First-principles data

Task: estimate the r2SCAN+rVV10 result for tungsten-site bismuth in tungstenite (tungsten disulphide) [P6$_{3}$/mmc].
Answer: distance from the Bi atom to its nearest neighbour, S (charge 0) 2.59 Å, displacement of the Bi atom from the lattice site (charge 0) 0.11 Å, distance from the Bi atom to its nearest neighbour, S (charge -2) 2.64 Å and displacement of the Bi atom from the lattice site (charge -2) 0.04 Å